| Crystal | Symmetry | Functional | Formation energy from the elements [eV per atom] |
|---|---|---|---|
| TaCu2 | Fmmm | DFT-HSE06 | 0.2 |